DFT results

Q: What does PET-OMAD-S+D3(BJ) (machine-learned potential) give for Mg$_2$CaSb$_2$ (space group P$\bar{3}$m1) (uniaxial [11$\bar{2}$0] strain of -1%)?
A: The strain energy per atom is 0.616 meV atom⁻¹ and the longitudinal stress in uniaxial tension (+) or compression (−) is -0.734 GPa.

Q: What does MACE-MPA-0 (machine-learned potential) give for rutile VO$_2$?
A: The Hill shear modulus is 85.20 GPa, the polycrystalline Young's modulus (Hill) is 225.2 GPa, the elastic stiffness constant C$_{11}$ is 272.8 GPa, the elastic stiffness constant C$_{12}$ is 166.8 GPa, the elastic stiffness constant C$_{13}$ is 169.9 GPa and the elastic stiffness constant C$_{33}$ is 344.7 GPa.